Simulation summary

Calculations on Ir on Nb's site in B-Nb2O5 (C2/c) with DFT-HSE06 yield a maximum stable charge state of 4 e and a lowest stable charge state q of -2 e.
With DFT-HSE06, we obtain for a carbon-for-aluminum substitution (C_Al) in luzonite Ga₃AlAs₄ (P4̄3m) (chemically ordered alloy) (remark: this method missed its lab check) a maximum stable charge state of 1 e and a lowest stable charge state q of -1 e.
Calculations on interstitial Fe in rhombohedral Sb2Te3 (R-3m) with DFT-HSE06 (remark: a lower state may be missing; a further charge may be stable; this method missed its lab check) yield a maximum stable charge state of 2 e and a lowest stable charge state q of 0.00 e.
Calculations on silicon at an interstitial site (Siᵢ) in Ge₄Se₃S (P1̄) (chemically ordered alloy) with DFT-HSE06 (remark: a charge may not be stable; a lower state may be missing; a further charge may be stable; this method missed its lab check) yield a maximum stable charge state of 4 e.
Calculations on a phosphorus-for-oxygen substitution (P_O) in m-hafnium oxide (4e site, 3 Hf + 1 O neighbors, mean distance 2.19 Å) with r2SCAN with HSE06 band edges (remark: this method missed its lab check) yield a maximum stable charge state of 7 e.
Calculations on a tin-for-gallium substitution (Sn_Ga) in GaAlSb₂ (P4̄m2) (chemically ordered alloy) with DFT-HSE06 (remark: this method missed its lab check) yield a maximum stable charge state of 1 e and a lowest stable charge state q of 0.00 e.
Calculations on interstitial Zn in Al4Sb3As (P-43m) (an ordered alloy) with DFT-HSE06 (remark: a further charge may be stable; a charge may not be stable; a lower state may be missing; this method missed its lab check) yield a maximum stable charge state of 2 e.
Calculations on F on As's site in InAl3As4 (P-43m) (an ordered alloy) with DFT-HSE06 (remark: a further charge may be stable) yield a maximum stable charge state of 2 e.
Calculations on a molybdenum-for-magnesium substitution (Mo_Mg) in MgZn₃Se₄ (P4̄3m) (chemically ordered alloy) with DFT-HSE06 yield a maximum stable charge state of 2 e.
With DFT-HSE06, we obtain for a niobium-for-aluminum substitution (Nb_Al) in ScAl₇N₈ (Cm) (ordered compound, not a random alloy, Wyckoff site 2a, 4 × N at d_avg = 1.91 Å) a maximum stable charge state of 2 e.
Calculations on interstitial N in GaAl3P4 (P-43m) (an ordered alloy) with r2SCAN with HSE06 band edges (remark: a lower state may be missing; a charge may not be stable) yield a maximum stable charge state of 2 e.
Calculations on a germanium-for-aluminum substitution (Ge_Al) in InAl₃P₄ (P4̄3m) (chemically ordered alloy) with DD-RSH-CAM (remark: a lower state may be missing; a further charge may be stable; this method missed its lab check) yield a maximum stable charge state of 1 e.
Calculations on a silver-for-aluminum substitution (Ag_Al) in Al₇BN₈ (Cm) (chemically ordered alloy, 4b site, 4 N neighbors, mean bond length 1.90 Å) with DFT-HSE06 (remark: a charge may not be stable) yield a maximum stable charge state of 3 e.
Calculations on a selenium-for-nitrogen substitution (Se_N) in Si₂CN₄ (silicon carbodiimide nitride) (Aea2) (8b site, CN = 1 (C), d_avg = 1.21 Å) with r2SCAN with HSE06 band edges (remark: this method missed its lab check) yield a maximum stable charge state of 1 e and a lowest stable charge state q of -1 e.
With r2SCAN with HSE06 band edges, we obtain for a chlorine-for-sulfur substitution (Cl_S) in Zn₄SeS₃ (P4̄3m) (chemically ordered alloy) (remark: this method missed its lab check) a maximum stable charge state of 1 e and a lowest stable charge state q of -1 e.
Calculations on a magnesium-for-aluminum substitution (Mg_Al) in Al₈SbAs₇ (F4̄3m) (ordered alloy, 16e, local environment 3As+1Sb, average bond 2.49 Å) with DD-RSH-CAM (remark: a further charge may be stable; this method missed its lab check) yield a maximum stable charge state of 0.00 e and a lowest stable charge state q of -1 e.
With DFT-HSE06, we obtain for a gold-for-magnesium substitution (Au_Mg) in rutile magnesium fluoride (remark: a further charge may be stable; the carriers may be the host's own; a charge may not be stable) a maximum stable charge state of 2 e.
Calculations on a germanium-for-aluminum substitution (Ge_Al) in Ga₇AlAs₈ (F4̄3m) (chemically ordered alloy) with DD-RSH-CAM (remark: this method missed its lab check) yield a maximum stable charge state of 1 e and a lowest stable charge state q of 0.00 e.
Calculations on carbon at an interstitial site (Cᵢ) in galena (lead sulfide) with DD-RSH-CAM (remark: a lower state may be missing; a charge may not be stable; a further charge may be stable; this method missed its lab check) yield a maximum stable charge state of 4 e and a lowest stable charge state q of -2 e.
With r2SCAN with HSE06 band edges, we obtain for tantalum at an interstitial site (Taᵢ) in Ga₃AlP₄ (P4̄3m) (chemically ordered alloy) (remark: a lower state may be missing; a charge may not be stable; a further charge may be stable) a maximum stable charge state of 4 e.
Calculations on a silicon-for-germanium substitution (Si_Ge) in Ge₄SeS₃ (P1̄) (alloy with ordered site occupancy, 2i crystallographic site with 3 adjacent sulfur atoms, 2.44 Å away on average) with DD-RSH-CAM (remark: a charge may not be stable) yield a maximum stable charge state of 1 e and a lowest stable charge state q of 0.00 e.
Calculations on an iridium-for-tantalum substitution (Ir_Ta) in Aurivillius-phase strontium bismuth tantalate (Cmc2₁) with r2SCAN with HSE06 band edges (remark: a charge may not be stable; the carriers may be the host's own) yield a maximum stable charge state of 4 e.
Calculations on a scandium-for-cadmium substitution (Sc_Cd) in zinc blende cadmium sulfide (F4̄3m) with DFT-HSE06 (remark: a further charge may be stable; this method missed its lab check) yield a maximum stable charge state of 1 e and a lowest stable charge state q of 0.00 e.
With DFT-HSE06, we obtain for palladium at an interstitial site (Pdᵢ) in Mg₃CdTe₄ (P4̄3m) (chemically ordered alloy) (remark: a lower state may be missing; this method missed its lab check) a maximum stable charge state of 1 e and a lowest stable charge state q of 0.00 e.